Simulation summary

crystal  space group  case  method  result
Ca2Si3O8  C2/m  -  r²SCAN  lattice thermal conductivity along a at 300 K by the Boltzmann equation in r2SCAN 4.07 W/(m K); lattice thermal conductivity along b at 300 K by the Boltzmann equation in r2SCAN 2.84 W/(m K); lattice thermal conductivity along c at 300 K by the Boltzmann equation in r2SCAN 6.41 W/(m K); free path beyond which half of the heat is carried at 300 K by the Boltzmann equation in r2SCAN 8.5 nm; mean lattice thermal conductivity with one isotope of each element at 300 K by the Boltzmann equation in r2SCAN 4.35 W/(m K); share of the heat-carrying phonons' scattering that is by four-phonon collisions at 300 K by the Boltzmann equation in r2SCAN 24.1 %
gamma-GeTe  Pnma  -  r2SCAN+rVV10  lattice thermal conductivity in its best direction at 300 K by the Boltzmann equation in r2SCAN 6.18 W/(m K)
La2GeAs  Cmcm  -  r²SCAN  phonon-limited resistivity at 300 K along the best direction 62.15 μΩ cm
La2SbS5  Pbam  -  HSE06  calculated band gap 0.00 eV
Y2AgAl3  R-3m  -  G0W0@r2SCAN  lifetime of electrons at 2 eV by G0W0 4.5 fs; inelastic mean free path of electrons at 2 eV by G0W0 2.2 nm; inelastic mean free path of electrons at 5 eV by G0W0 0.6 nm; lifetime of holes at 2 eV by G0W0 4.3 fs; inelastic mean free path of holes at 2 eV by G0W0 2.2 nm
ordered CdSe0.8S0.2  P3m1  -  r2SCAN+rVV10  net magnetic moment 0.00 μB/atom
Ca2Ni7  R-3m  -  r²SCAN  formation energy -0.10 eV/atom
Ti3Sn  Pm-3n  (100) surface plane  r²SCAN  surface energy 1.69 J/m2
InP3O9  Cc  -  r²SCAN  bulk modulus 50 GPa
CdSb-type ZnSb  -  (010) surface plane  r²SCAN  surface energy 0.42 J/m2
MnVO4  Imma  -  r2SCAN+U  volume 10.6 Å³/atom
YMgNi4  F-43m  wavelength: 800, thickness: 10  PBEsol  yellowness b* 10; chroma C* 10; share of sunlight that a flat surface absorbs 37 %; transmittance of daylight through a film 10 nm thick 31 %; width of the hyperbolic range of photon energy 0.00 eV; contrast of the reflectance between polarisations at 800 nm 0 points
Sr2Ga7Ge  P-4m2  -  r²SCAN  formation energy -0.44 eV/atom
chalcopyrite CuInTe2  -  -  AMSET without the carriers' screening of phonons (r2SCAN's bands fitted to HSE06's, with spin-orbit coupling)  Seebeck coefficient with 10¹⁹ electrons per cm³ at 600 K by AMSET -125 μV/K; rate at which polar phonons scatter electrons in the pure crystal at 600 K 19.2 per ps; share of polar phonons in the pure crystal's scattering of electrons at 600 K 91 %; conductivity with 10¹⁹ electrons per cm³ at 600 K by AMSET 572 S/cm
Y3Rh  Pnma  (031) surface plane  r²SCAN  work function 3.31 eV
ScNb4C4  I4/m  -  r²SCAN  net magnetic moment 0.00 μB/atom
La4SnBi2  I-42d  -  PBEsol  volume 32.7 Å³/atom
ZnSc2O4 spinel  -  -  HSE06  calculated band gap 4.90 eV
BeGeAs2  I-42d  -  r2SCAN with the gap of HSE06, with independent particles  highest principal long-wave refractive index 3.28; energy of the single oscillator that stands for its dispersion 4.3 eV
AlGeTe3  R-3  -  r²SCAN  bulk modulus 21 GPa
hexagonal close-packed Tm  -  (10-12) surface plane  r2SCAN+rVV10  surface energy 1.37 J/m2
Cu5GaP  P4/mmm  -  r²SCAN  volume 12.7 Å³/atom
Ba3TeO6  R-3  -  r2SCANh  static dielectric constant 16.2
ZnAlPSe  Pca2_1  -  HSE06  calculated least direct gap 3.28 eV